First-principles data

Compound & Case & Method & Remark & Binding energy (positive if bound) relative to a free NH radical, charge +2 before and after [eV] & Binding energy of NH relative to the isolated radical (Fermi energy at the a-HfO$_{2}$ valence-band maximum, positive if favourable) [eV] & E$_{b}$(NH) (free-radical reference, E$_{F}$ at mid-gap of a-HfO$_{2}$, positive if bound) [eV] \\
\hline
V_O + NH complex near the a-HfO$_{2}$/a-SiO$_{2}$ interface & within non-crystalline HfO$_{2}$, 0.3 Å from interface no. 1 & HISS & one site in one model; a lower structure may be missing; not checked against measurements & 1.86 & 1.86 & 5.10 \\